When Co7Fe (space group #69) is calculated with r2SCAN with spin–orbit coupling, the orbital moment of Fe for a-axis magnetisation is 0.056 Bohr magnetons and the local orbital moment on Fe for spin quantisation along the c axis is 0.057 Bohr magnetons.
We ran r2SCAN with spin–orbit coupling on delafossite CuFeO2 (space group R-3m) and found that its orbital magnetic moment of iron with spins along [1 2 −4] is 0.024 Bohr magnetons and its orbital moment of Fe for a-axis magnetisation is 0.017 Bohr magnetons.
When Ga2IrCo (space group #225) is calculated with r2SCAN with spin–orbit coupling, the local orbital moment on Co for spin quantisation along the c axis is 0.005 Bohr magnetons, the local orbital moment on Ir for spin quantisation along the c axis is 0.011 Bohr magnetons, the orbital moment of Co for a-axis magnetisation is 0.040 Bohr magnetons and the orbital moment of Ir for a-axis magnetisation is 0.013 Bohr magnetons.
We ran r2SCAN with spin–orbit coupling on Ru2MgO6 (space group #162) and found that its local orbital moment on Ru for spin quantisation along the c axis is -0.014 Bohr magnetons and its orbital magnetic moment of ruthenium with spins along [1 −1 0] is -0.008 Bohr magnetons.
We ran r2SCAN with spin–orbit coupling on AlFeSc2 (space group #123) and found that its local orbital moment on Fe for spin quantisation along the c axis is 0.052 Bohr magnetons and its orbital moment of Fe for a-axis magnetisation is 0.057 Bohr magnetons.
We ran r2SCAN with spin–orbit coupling on Ti2MgSe4 (space group #12) and found that its mL(Ti) with the spin axis along [−0.17 0 1] is -0.023 Bohr magnetons.
When Ti3Mn3GeSi2 (space group P-62m) is calculated with r2SCAN with spin–orbit coupling, the local orbital moment on Ti for spin quantisation along the c axis is -0.012 Bohr magnetons, the local orbital moment on Mn for spin quantisation along the c axis is 0.009 Bohr magnetons, the orbital moment of Ti for a-axis magnetisation is -0.014 Bohr magnetons and the orbital moment of Mn for a-axis magnetisation is 0.011 Bohr magnetons.
We ran r2SCAN with spin–orbit coupling on Co2Sc (space group #194) and found that its local orbital moment on Sc for spin quantisation along the c axis is -0.016 Bohr magnetons and its orbital moment of Sc for a-axis magnetisation is -0.016 Bohr magnetons.
When V2CrAl (space group P4/mmm) is calculated with r2SCAN with spin–orbit coupling, the local orbital moment on Cr for spin quantisation along the c axis is -0.005 Bohr magnetons and the orbital moment of Cr for a-axis magnetisation is -0.005 Bohr magnetons.
When IrNiCrMo (space group #47) is calculated with r2SCAN with spin–orbit coupling, the orbital moment of Ir for a-axis magnetisation is 0.001 Bohr magnetons.
We ran r2SCAN with spin–orbit coupling on Cr4MnAl (space group P4/mmm) and found that its local orbital moment on Mn for spin quantisation along the c axis is 0.006 Bohr magnetons and its orbital moment of Mn for a-axis magnetisation is 0.006 Bohr magnetons.
When Ni10MgCa (space group #47) is calculated with r2SCAN with spin–orbit coupling, the orbital moment of Ca for a-axis magnetisation is -0.002 Bohr magnetons and the local orbital moment on Ca for spin quantisation along the c axis is -0.001 Bohr magnetons.
We ran r2SCAN with spin–orbit coupling on PtCo5Mg2B2 (space group #127) and found that its orbital moment of Pt for a-axis magnetisation is 0.113 Bohr magnetons.
When ZnCo3Sc4 (space group #123) is calculated with r2SCAN with spin–orbit coupling, the local orbital moment on Sc for spin quantisation along the c axis is -0.008 Bohr magnetons and the orbital moment of Sc for a-axis magnetisation is -0.007 Bohr magnetons.
We ran r2SCAN with spin–orbit coupling on GaPtRhMn (space group #119) and found that its local orbital moment on Mn for spin quantisation along the c axis is 0.032 Bohr magnetons and its orbital moment of Mn for a-axis magnetisation is 0.026 Bohr magnetons.
When RuRhPt4 (space group P4/mmm) is calculated with r2SCAN with spin–orbit coupling, the local orbital moment on Rh for spin quantisation along the c axis is 0.047 Bohr magnetons and the orbital moment of Rh for a-axis magnetisation is 0.042 Bohr magnetons.
When CrCo2InC (space group P4/mmm) is calculated with r2SCAN with spin–orbit coupling, the orbital moment of In for a-axis magnetisation is -0.002 Bohr magnetons.
We ran r2SCAN with spin–orbit coupling on MnTiGe (space group #189) and found that its local orbital moment on Ti for spin quantisation along the c axis is -0.015 Bohr magnetons, its local orbital moment on Mn for spin quantisation along the c axis is 0.010 Bohr magnetons, its orbital moment of Ti for a-axis magnetisation is -0.016 Bohr magnetons and its orbital moment of Mn for a-axis magnetisation is 0.011 Bohr magnetons.
When ZnNi14Co (space group #38) is calculated with r2SCAN with spin–orbit coupling, the orbital magnetic moment of cobalt with spins along the b axis is 0.074 Bohr magnetons.
When MnBaO2Br (space group #63) is calculated with r2SCAN with spin–orbit coupling, the orbital magnetic moment of manganese with spins along the b axis is -0.016 Bohr magnetons and the orbital moment of Mn for a-axis magnetisation is -0.001 Bohr magnetons.
When GaIrCoZr (space group #216) is calculated with r2SCAN with spin–orbit coupling, the local orbital moment on Co for spin quantisation along the c axis is 0.036 Bohr magnetons, the local orbital moment on Ir for spin quantisation along the c axis is 0.026 Bohr magnetons, the orbital moment of Co for a-axis magnetisation is 0.037 Bohr magnetons and the orbital moment of Ir for a-axis magnetisation is 0.012 Bohr magnetons.
We ran r2SCAN with spin–orbit coupling on FeRh2Cu (space group Fm-3m) and found that its orbital magnetic moment of iron with spins along [1 1 −1] is 0.058 Bohr magnetons, its orbital magnetic moment of rhodium with spins along [1 1 −1] is 0.033 Bohr magnetons, its orbital magnetic moment of iron with spins along [1 −1 0] is 0.058 Bohr magnetons and its orbital magnetic moment of rhodium with spins along [1 −1 0] is 0.040 Bohr magnetons.
When FeCuPb2Sr2O6 (space group #30) is calculated with r2SCAN with spin–orbit coupling, the orbital moment of Fe for a-axis magnetisation is 0.018 Bohr magnetons and the local orbital moment on Fe for spin quantisation along the c axis is 0.018 Bohr magnetons.
We ran r2SCAN with spin–orbit coupling on Ni3CoSc2 (space group #166) and found that its local orbital moment on Sc for spin quantisation along the c axis is -0.009 Bohr magnetons.
When InMnYSe3 (space group #11) is calculated with r2SCAN with spin–orbit coupling, the mL(Mn) with the spin axis along [1 0 −0.14] is 0.020 Bohr magnetons and the orbital magnetic moment of manganese with spins along the b axis is 0.019 Bohr magnetons.
When TiVZn2 (space group P4/mmm) is calculated with r2SCAN with spin–orbit coupling, the orbital magnetic moment of titanium with spins along [1 −1 0] is -0.011 Bohr magnetons and the orbital magnetic moment of vanadium with spins along [1 −1 0] is -0.025 Bohr magnetons.
When IrNi4Co4 (space group #139) is calculated with r2SCAN with spin–orbit coupling, the local orbital moment on Ni for spin quantisation along the c axis is 0.050 Bohr magnetons, the local orbital moment on Ir for spin quantisation along the c axis is 0.120 Bohr magnetons, the orbital moment of Ni for a-axis magnetisation is 0.038 Bohr magnetons and the orbital moment of Ir for a-axis magnetisation is 0.129 Bohr magnetons.
When La2Mn2Fe15 (space group R-3m) is calculated with r2SCAN with spin–orbit coupling, the local orbital moment on La for spin quantisation along the c axis is -0.018 Bohr magnetons, the local orbital moment on Mn for spin quantisation along the c axis is 0.005 Bohr magnetons, the orbital moment of La for a-axis magnetisation is -0.017 Bohr magnetons and the orbital moment of Mn for a-axis magnetisation is -0.004 Bohr magnetons.
When Mn2MoGe (space group I4/mmm) is calculated with r2SCAN with spin–orbit coupling, the local orbital moment on Mn for spin quantisation along the c axis is 0.010 Bohr magnetons and the orbital moment of Mn for a-axis magnetisation is 0.020 Bohr magnetons.
When Rh2NiMn (space group #123) is calculated with r2SCAN with spin–orbit coupling, the local orbital moment on Mn for spin quantisation along the c axis is 0.017 Bohr magnetons, the local orbital moment on Rh for spin quantisation along the c axis is 0.002 Bohr magnetons, the orbital moment of Mn for a-axis magnetisation is 0.025 Bohr magnetons and the orbital moment of Rh for a-axis magnetisation is 0.006 Bohr magnetons.
We ran r2SCAN with spin–orbit coupling on Ti6FeP2 (space group P-62m) and found that its orbital magnetic moment of iron with spins along [210] is 0.008 Bohr magnetons.
When NiAs-type CrSb (space group P63/mmc) is calculated with r2SCAN with spin–orbit coupling, the local orbital moment on Cr for spin quantisation along the c axis is 0.010 Bohr magnetons and the orbital moment of Cr for a-axis magnetisation is 0.004 Bohr magnetons.